First-principles data

one HF molecule on free-standing monolayer 1H-MoS2 with one Mo vacancy, in the physisorbed state by r2SCAN+rVV10 => distance dCM along the surface normal from the sheet's mid-plane to the centre of mass 4.26 angstrom, in-plane separation between the molecular center of mass (COM) and the center of the defect 3.53 angstrom, angle between the line from the molecule's F to its H and the normal that points away from the sheet 145 degrees, q_Bader(molecule) -0.06 e, minimum molecule–sheet distance d(H_mol–S_sheet) 2.12 angstrom, F-H bond length in the molecule 0.951 Å
isolated Ar⁰–Kr⁰ atom pair, lowest electronic state identified by scalar-relativistic r2SCAN => highest occupied molecular orbital energy at a separation of 0.5 Å -3.91 eV, highest occupied molecular orbital energy at a separation of 0.6 Å -3.84 eV, highest occupied molecular orbital energy at a separation of 0.7 Å -4.39 eV, highest occupied molecular orbital energy at a separation of 0.8 Å -3.67 eV, highest occupied molecular orbital energy at a separation of 0.9 Å -2.30 eV, highest occupied molecular orbital energy at a separation of 1 Å -2.60 eV
GaP, V_P, charge 0, spin 1/2, about Cs symmetry, nucleus: Ga with 3 P at 2.38 to 2.48 Å, 3.64 Å from the atom with the most spin by PBEsol on HSE06 geometries (remark: this charge is never the stable one) => Voronoi atomic spin population ρ 0.126 electrons
[MoCl5(H2O)] dissolved in water, oct., spin mult. 2 by B3LYP-D4/C-PCM with no outer waters => largest harmonic wavenumber 3779 1/cm
wurtzite AlN doped with 25% Sc on the cation sites, with the dopants aligned in continuous columns along the c axis, zero stress, Al36Sc12N48 supercell, lowest-energy unconstrained polarization switching path found for 48 formula units by DFT (LDA) (remark: not checked against measurements) => ferroelectric switching energy barrier 75.7 meV per formula unit
monoclinic ZrO2 of space group P21/c doped with La (6.25% of cation sites) and Al (6.25% of cation sites), compensated by vacancies on 3.12% of O sites, σ = 0, single SQS configuration, Zr28La2Al2O62 by r2SCAN+rVV10 (remark: not checked against measurements; the polar phase is strongly distorted) => total energy difference with respect to the polar Pca2_1 polymorph -15.9 meV per formula unit
amorphous InGaZnO4, Zn atom (bonded to 5 O; 3.38 Å from the defect) at interstitial H (charge -1; as H on metal; nearest metals Ga at 1.7 Å, Zn at 1.7 Å, Zn at 2.8 Å, Ga at 3.1 Å and Zn at 3.2 Å) by LAK on r2SCAN geometries (remark: such values missed their lab check; a learned potential made the glass; usually not the lowest form at this charge) => ⁶⁷Zn NMR quadrupolar coupling parameter C_Q -8.4 MHz
the Σ5 (001) twist grain boundary in fcc Cu by LAK + Landauer transport (remark: the same calculation in r2SCAN missed its lab check) => ASR (area-specific resistance) 0.156 fΩ m², mean reflection coefficient for electrons 14.7 %, areal Landauer conductance 0.9418 ×10¹⁵ S/m²
amorphous Ga-Zn-O with Ga:Zn = 1:1, Zn atom (neighbours O at 1.91, 1.99 and 2.06 Å; nearest metal Zn at 2.87 Å; 1.91 Å from the defect) at an O vacancy (charge +1; the missing O was bonded to 4 Zn; nearest metals Zn at 1.9 Å, Zn at 1.9 Å, Zn at 2.1 Å, Zn at 2.8 Å and Ga at 3.3 Å) by DFT-r2SCAN (remark: a learned potential made the glass; this form is never the stable one in HSE06) => s-projected atomic spin population (PAW sphere) 0.042 electrons, p contribution to the atom's net spin in its projector augmented-wave (PAW) sphere 0.032 electrons, d-projected spin population within the atomic PAW sphere 0.012 electrons
aqueous Si-Si bond oxidation reaction SiH2(OH)-SiH2F + H2O2 (cluster model of silicon), reactants plus 3 explicit H2O, etchant conc. 1 M, multistep oxidative route by r2SCAN-D4/SMD//B3LYP-D4 (remark: this method missed its lab check) => ΔG‡ at 25 °C (maximum rise in G from the reactants or any prior minimum) 23.8 kJ mol⁻¹, common logarithm of the transition-state theory (TST) rate per bond per second in 1 molar etchant at 25 °C 8.6
alpha-Al2O3, C_O, charge 0, spin 1, about C2 symmetry, nucleus: C with 4 Al at 1.94 to 2.09 Å, part of the defect and with the most spin by DFT-HSE06 => principal ¹³C hyperfine coupling constant of smallest magnitude -49.7 MHz, principal ¹³C hyperfine coupling constant of intermediate magnitude 51.4 MHz, largest-magnitude principal value of the ¹³C hyperfine tensor 57.8 MHz, core contribution to A_iso(¹³C) -77.6 MHz
monoclinic HfO2 [P21/c], Cd_Hf, total spin moment of 1 μB in the +1 charge state and 0 μB in the 0 charge state by HISS (remark: the same atoms are lower as another defect; such values missed their lab check) => E(q = +1, Req of q = 0) − E(q = +1, Req of q = +1) 1.30 eV, Huang–Rhys factor on the q = +1 potential energy surface, starting from the q = 0 structure 40, effective phonon frequency ħΩ for charge state +1 in the +1/0 configuration coordinate diagram 28 meV, E(q = 0, Req of q = +1) − E(q = 0, Req of q = 0) 1.44 eV, Huang–Rhys factor on the q = 0 potential energy surface, starting from the q = +1 structure 41, effective phonon frequency ħΩ for charge state 0 in the +1/0 configuration coordinate diagram 31 meV
MFM capacitor at V = 0 (film: Pca21 Hf0.5Zr0.5O2 (001), both electrodes: W (110)), 8 cation planes thick, ordered alloy, bcc W strained to fit the film, single domain, polarization counted from cubic fluorite, with Si in place of all the outermost cations at its top interface, polarized toward the top interface by LDA on r2SCAN+rVV10 geometries (remark: not checked against measurements) => out-of-plane internal field E_int in the film (positive if parallel to the polarization) -1.6 MV/cm
bond scission of adsorbed CH2C(C)CH2 that gives CH2C(C)CH* and H* on molybdenum (111) by optB88-vdW//rev-vdW-DF2 (remark: the same calculation in rev-vdW-DF2 missed its lab check) => reaction barrier measured from the adsorbed reactant 0.54 eV
amorphous In-Ga-O with In:Ga = 1:2, O atom (bonded to 1 In and 2 Ga; 2.47 Å from the defect) at interstitial H (charge -1; as H on metal; nearest metals In at 1.9 Å, In at 1.9 Å, Ga at 2.7 Å, Ga at 2.8 Å and Ga at 3.3 Å) by HSE06 on r2SCAN geometries (remark: such values missed their lab check; a learned potential made the glass; usually not the lowest form at this charge) => ¹⁷O NMR quadrupolar coupling parameter C_Q 5.76 MHz
tetragonal P42/nmc HfO2 with Mg substituting 3.12% of the cation sites and charge-compensating vacancies on 1.56% of the O sites, lattice-matched to the polar phase's (111) plane under 0% biaxial strain, own minimum-energy orientation, cation disorder from a single Hf31MgO63 SQS by r2SCAN+rVV10 (remark: the tetragonal cell is distorted, and is tetragonal only on average) => mass per unit volume 10.305 g/cc, effective polar optical phonon frequency 248 1/cm